Calculated properties

* amorphous HfO2 between TiN(001) electrodes with 5.2 more O per nm², Hf atom (bonded to 6 O at 1.95 to 2.20 Å; bonded to the added O; 3.9 Å into the amorphous HfO2 from the electrode's outer plane) at interstitial O (4.3 Å into the amorphous HfO2 from the electrode's outer plane) in a stack: LAK ΔSCF on r²SCAN geometries (remark: atoms' shifts narrowly missed their lab check; one small model of the interface; the stack has a lower, rebuilt form; includes a wider rearrangement of the stack; atoms move off their sites; the oxide's binding energies are probably too high) ΔE_B(Hf 4f) relative to HfF4 vapor (solid referred to the Fermi level, vapor to the vacuum level) -8.92 eV